Simulation summary

mBEEF predicts that LaCoPbGeSi in Imm2 has a density of states within about 0.4 eV of the Fermi energy of 0.385 states/eV per atom. DFT-PBEsol predicts that Au substituting for Ti in Ti₂ZnN MAX phase (with 25% gold) has a density of states within about 0.4 eV of the Fermi energy of 0.385 states/eV per atom. DFT (r2SCAN) gives the neutral Sb vacancy in HfRh₆Sb in P4/mmm (32-atom simulation cell) a density of states within about 0.4 eV of the Fermi energy of 0.776 states/eV per atom. HISS gives In substituting for Zn in Ag₉Zn₂Ga in P4/mmm (1/4 substitution) a density of states within about 0.4 eV of the Fermi energy of 0.245 states/eV per atom. BEEF-vdW gives Ca substituting for Y in Y₂Mo₂O₇ in Fd3̄m (1/8 substitution) a density of states within about 0.4 eV of the Fermi energy of 0.291 states/eV per atom, a spin polarization around the Fermi energy of 97.07 %, a net μ_spin per cell of 15 μB and a maximum local spin moment of 1.693 μB. DFT-PBEsol predicts that As substituting for Ni in Ti₂Ni in Fd3̄m (1/8 substitution) has a density of states within about 0.4 eV of the Fermi energy of 1.359 states/eV per atom. DFT-PBEsol predicts that the neutral B interstitial in La₂Pd₆Zn in P3̄m1 (27-atom simulation cell) has a density of states within about 0.4 eV of the Fermi energy of 0.315 states/eV per atom. hybrid DFT (HSE06) predicts that YMnRuC2 in I-4m2 (remark: doubtful: it relaxed to a cell whose proportions differ from the given one's by over 8%) has a density of states within about 0.4 eV of the Fermi energy of 0.240 states/eV per atom, a spin polarization around the Fermi energy of 19.37 % and a maximum local spin moment of 3.069 μB. HSEsol predicts that a neutral Zn-on-Pd antisite defect (next to 2 Hf, 4 Pd and 6 Zn) in HfPd₆Zn₅ in Cmmm (36-atom simulation cell) has a density of states within about 0.4 eV of the Fermi energy of 0.281 states/eV per atom. BEEF-vdW predicts that MgRh₂PdB in P4/mmm has a density of states within about 0.4 eV of the Fermi energy of 0.797 states/eV per atom. DFT-PBEsol predicts that the neutral Xe interstitial in SrAg₂Al₃ in P6/mmm (36-atom simulation cell) has a density of states within about 0.4 eV of the Fermi energy of 0.300 states/eV per atom. vdW-DF2 gives a Hf substitutional in Au (1/27 substitution) a density of states within about 0.4 eV of the Fermi energy of 0.362 states/eV per atom. HSE12 predicts that a neutral Se-on-Ni antisite (4-fold site) in PdNi5Se8 in I-4m2 (28-atom cell) has a density of states within about 0.4 eV of the Fermi energy of 0.341 states/eV per atom. r²SCAN+SOC gives RuZn₆ in Fm3̄m a density of states within about 0.4 eV of the Fermi energy of 0.338 states/eV per atom. MS0 gives Mg₂Ga in P6̄2m a density of states within about 0.4 eV of the Fermi energy of 0.402 states/eV per atom. MS1 gives Cd substituting for Ag in Ca₂Ag₂Al₃ in C2/m (1/12 substitution) a density of states within about 0.4 eV of the Fermi energy of 0.448 states/eV per atom. hybrid DFT (HSE06) predicts that the neutral Zr vacancy (site 4 of 4) in Zr₇C₂N₅ in C2/m (42-atom simulation cell) has a density of states within about 0.4 eV of the Fermi energy of 0.174 states/eV per atom. DFT (r2SCAN) gives Ba₁₂Al₂Zn in I4/m a density of states within about 0.4 eV of the Fermi energy of 1.033 states/eV per atom and a ΔH_mix relative to Ba₄Al (I4/m) and Ba₄Zn (I4/m) of -3.217 meV per atom. DFT-PBEsol gives Ag substituting for Cu (site 1 of 2) in Cu₃Si in Pmmn (1/24 substitution) a density of states within about 0.4 eV of the Fermi energy of 0.262 states/eV per atom. DFT-PBEsol gives Fe substituting for Co in CoPtNi₂ in I4/mmm (1/8 substitution) a density of states within about 0.4 eV of the Fermi energy of 1.311 states/eV per atom, a spin polarization around the Fermi energy of -54.95 %, a net μ_spin per cell of 28.23 μB and a maximum local spin moment of 2.859 μB. r²SCAN+rVV10 predicts that Sn substituting for Zn (site 1 of 2) in CaNi2Zn3 in P6/mmm (11.1% Sn) has a density of states within about 0.4 eV of the Fermi energy of 0.486 states/eV per atom. LDA (VWN) gives the neutral Pt vacancy in Ru₃PtGa₄ in R3̄m (32-atom simulation cell) a density of states within about 0.4 eV of the Fermi energy of 0.473 states/eV per atom. DFT-PBEsol predicts that Sr₂AgCu₃P₄ in P4̄m2 has a density of states within about 0.4 eV of the Fermi energy of 0.335 states/eV per atom. HSEsol gives Ba₃MgO in Pm3̄m a density of states within about 0.4 eV of the Fermi energy of 0.758 states/eV per atom.